First-principles data

According to r2SCAN meta-GGA, rhombohedral CaIrF6 (R-3) has a cell volume per atom of 14.9 A^3/atom. According to r2SCAN meta-GGA, tetragonal HfTiMnIn (P4mm) has a cell volume per atom of 18.1 A^3/atom. According to r2SCAN meta-GGA, triclinic Cu8Au2Ga (P-1) has a cell volume per atom of 12.9 A^3/atom. According to r2SCAN meta-GGA, tetragonal SrAl2Cm2O7 (I4/mmm) has a cell volume per atom of 11.6 A^3/atom.